Compound & Case & Theory & Result \\
\hline
gaseous TiCl4(OH2)⁺ & doublet, cation of: aquatetrachlorotitanium & ωB97X-D3(BJ) & maximum bond angle θ(Cl-Ti-O) 149 deg \\
gaseous TiCl3(OAc)⁺ & doublet, cation of: (acetato)trichlorotitanium & ωB97X-D3(BJ) & maximum bond angle θ(Cl-Ti-O) 137 deg; O–Ti–O angle 67 deg \\